formula; space group; case; functional; remark; result
alpha-gallium nitride; -; substitutional boron impurity at the nitrogen site (B_N), charge -1, 1 unpaired electron, no free-carrier scattering, 1e20 defects/cm³; r²SCAN + T-matrix and Boltzmann transport; "this method missed its lab check on dopants that give free carriers; the defect's scattering is probably a little low; leaves out scattering by the defect's spin or reorientation; the change in the bonds probably reaches beyond the atoms calculated"; "mean phonon-defect scattering rate (1 THz) 0.44 ns⁻¹; mean phonon-defect scattering rate (1.5 THz) 2.5 ns⁻¹; mean phonon-defect scattering rate (2 THz) 9.0 ns⁻¹; mean phonon-defect scattering rate (3 THz) 60 ns⁻¹; mean phonon-defect scattering rate (4 THz) 70 ns⁻¹; mean phonon-defect scattering rate (6 THz) 40 ns⁻¹"
wurtzite zinc oxide; P63mc; interstitial magnesium (Mg_i), charge +2, no free-carrier scattering, 1e20 defects/cm³; HSE06 (partly with r²SCAN force constants) + T-matrix and Boltzmann transport; "the same calculation in r2SCAN missed its lab check on dopants that give free carriers; the defect's scattering is probably a little low; rough, as an atom is too loosely held to be harmonic"; "mean phonon-defect scattering rate (1.5 THz) 5.2 ns⁻¹; mean phonon-defect scattering rate (2 THz) 11 ns⁻¹; mean phonon-defect scattering rate (3 THz) 98 ns⁻¹; mean phonon-defect scattering rate (4 THz) 110 ns⁻¹"
4H-silicon carbide; P63mc; interstitial cobalt (Co_i), 4H polytype, charge +1, 2 unpaired electrons, no free-carrier scattering, 1e20 defects/cm³; PBEsol (partly with r²SCAN force constants) + T-matrix and Boltzmann transport; "the same calculation in r2SCAN missed its lab check on dopants that give free carriers; the defect's scattering is probably a little low; leaves out scattering by the defect's spin or reorientation"; "mean phonon-defect scattering rate (2 THz) 0.51 ns⁻¹; mean phonon-defect scattering rate (3 THz) 4.3 ns⁻¹; mean phonon-defect scattering rate (4 THz) 100 ns⁻¹; mean phonon-defect scattering rate (6 THz) 200 ns⁻¹; mean phonon-defect scattering rate (8 THz) 86 ns⁻¹; mean phonon-defect scattering rate (12 THz) 110 ns⁻¹"
cubic indium phosphide; F-43m; substitutional carbon impurity at the indium site (C_In), charge -1, C relaxed off the site, no free-carrier scattering, 1e20 defects/cm³; r²SCAN + T-matrix and Boltzmann transport; "this method missed its lab check on dopants that give free carriers; the defect's scattering is probably a little low; rough, as its electronic state depends on the k-points"; "mean phonon-defect scattering rate (0.5 THz) 0.12 ns⁻¹; mean phonon-defect scattering rate (1 THz) 3.2 ns⁻¹; mean phonon-defect scattering rate (1.5 THz) 47 ns⁻¹; mean phonon-defect scattering rate (2 THz) 78 ns⁻¹; mean phonon-defect scattering rate (3 THz) 140 ns⁻¹"
BN; F-43m; Zr on B's site, neutral, 1 unpaired electron, 1e20 defects/cm³; PBEsol (partly with r²SCAN force constants) + T-matrix and Boltzmann transport; "the same calculation in r2SCAN missed its lab check; leaves out scattering by the defect's spin or reorientation; from a small supercell, whose images affect the defect strongly; the force constants are rough; sensitive to a small gap between the defect's levels"; "mean phonon-defect scattering rate (3 THz) 150 ns⁻¹; mean phonon-defect scattering rate (4 THz) 69 ns⁻¹; mean phonon-defect scattering rate (6 THz) 160 ns⁻¹; mean phonon-defect scattering rate (8 THz) 66 ns⁻¹; mean phonon-defect scattering rate (12 THz) 120 ns⁻¹; mean phonon-defect scattering rate (16 THz) 140 ns⁻¹"
beta-gallium oxide; C2/m; interstitial iron (Fe_i), charge +3, 5 unpaired electrons, no free-carrier scattering, 1e20 defects/cm³; HSE06 (partly with r²SCAN force constants) + T-matrix and Boltzmann transport; "the same calculation in r2SCAN missed its lab check on dopants that give free carriers; the defect's scattering is probably a little low; leaves out scattering by the defect's spin or reorientation; the longest shear waves are probably too slow; rough, as a distortion around the defect is nearly unstable"; mean phonon-defect scattering rate (1 THz) 4.5 ns⁻¹
α-Al2O3; R-3c; interstitial Fe, charge +1, 3 unpaired electrons, no free-carrier scattering, 1e20 defects/cm³; HSE06 (partly with r²SCAN force constants) + T-matrix and Boltzmann transport; "the same calculation in r2SCAN missed its lab check on dopants that give free carriers; the defect's scattering is probably a little low; leaves out scattering by the defect's spin or reorientation"; "mean phonon-defect scattering rate (2 THz) 2.7 ns⁻¹; mean phonon-defect scattering rate (3 THz) 18 ns⁻¹; mean phonon-defect scattering rate (4 THz) 120 ns⁻¹; mean phonon-defect scattering rate (6 THz) 200 ns⁻¹; mean phonon-defect scattering rate (8 THz) 150 ns⁻¹; mean phonon-defect scattering rate (12 THz) 160 ns⁻¹"
β-silicon nitride; P63/m; substitutional phosphorus impurity at the nitrogen site (P_N), 6h N site, charge -2, P relaxed off the site, no free-carrier scattering, 1e20 defects/cm³; PBEsol (partly with r²SCAN force constants) + T-matrix and Boltzmann transport; "the same calculation in r2SCAN missed its lab check on dopants that give free carriers; the defect's scattering is probably a little low; this method makes the pure crystal's conductivity far too high"; "mean phonon-defect scattering rate (2 THz) 1.2 ns⁻¹; mean phonon-defect scattering rate (3 THz) 13 ns⁻¹; mean phonon-defect scattering rate (4 THz) 75 ns⁻¹; mean phonon-defect scattering rate (6 THz) 210 ns⁻¹; mean phonon-defect scattering rate (8 THz) 220 ns⁻¹; mean phonon-defect scattering rate (12 THz) 190 ns⁻¹"
indium gallium zinc oxide (ZnInGaO4); R3m; substitutional iron impurity at the indium site (Fe_In), ordered model, charge +1, 4 unpaired electrons, no free-carrier scattering, 1e20 defects/cm³; PBEsol (partly with r²SCAN force constants) + T-matrix and Boltzmann transport; "the same calculation in r2SCAN missed its lab check on dopants that give free carriers; the defect's scattering is probably a little low; leaves out scattering by the defect's spin or reorientation; the change in the bonds probably reaches beyond the atoms calculated; the real, disordered material conducts heat much less well"; "mean phonon-defect scattering rate (0.5 THz) 0.10 ns⁻¹; mean phonon-defect scattering rate (1 THz) 1.8 ns⁻¹; mean phonon-defect scattering rate (1.5 THz) 12 ns⁻¹; mean phonon-defect scattering rate (2 THz) 65 ns⁻¹; mean phonon-defect scattering rate (3 THz) 57 ns⁻¹; mean phonon-defect scattering rate (4 THz) 69 ns⁻¹"
aluminum antimonide (AlSb); F-43m; vacancy on the Sb sublattice, charge +1, no free-carrier scattering, 1e20 defects/cm³; PBEsol (partly with r²SCAN force constants) + T-matrix and Boltzmann transport; "the same calculation in r2SCAN missed its lab check on dopants that give free carriers; the defect's scattering is probably a little low; a lower structure may have been missed; this charge state may not be the stable one; rough, as an atom is too loosely held to be harmonic"; "mean phonon-defect scattering rate (0.5 THz) 0.72 ns⁻¹; mean phonon-defect scattering rate (1 THz) 24 ns⁻¹; mean phonon-defect scattering rate (1.5 THz) 100 ns⁻¹; mean phonon-defect scattering rate (2 THz) 110 ns⁻¹; mean phonon-defect scattering rate (3 THz) 160 ns⁻¹"
rutile tin dioxide; -; substitutional sulfur impurity at the oxygen site (S_O), neutral, 1e20 defects/cm³; PBEsol (partly with r²SCAN force constants) + T-matrix and Boltzmann transport; the same calculation in r2SCAN missed its lab check; "mean phonon-defect scattering rate (1.5 THz) 0.97 ns⁻¹; mean phonon-defect scattering rate (2 THz) 4.4 ns⁻¹; mean phonon-defect scattering rate (3 THz) 65 ns⁻¹; mean phonon-defect scattering rate (4 THz) 57 ns⁻¹; mean phonon-defect scattering rate (6 THz) 67 ns⁻¹; mean phonon-defect scattering rate (8 THz) 75 ns⁻¹"
w-indium nitride; -; substitutional yttrium impurity at the indium site (Y_In), neutral, 1e20 defects/cm³; r²SCAN + T-matrix and Boltzmann transport; this method missed its lab check; "mean phonon-defect scattering rate (0.5 THz) 0.019 ns⁻¹; mean phonon-defect scattering rate (1 THz) 0.28 ns⁻¹; mean phonon-defect scattering rate (1.5 THz) 1.3 ns⁻¹; mean phonon-defect scattering rate (2 THz) 3.9 ns⁻¹; mean phonon-defect scattering rate (3 THz) 7.7 ns⁻¹; mean phonon-defect scattering rate (4 THz) 13 ns⁻¹"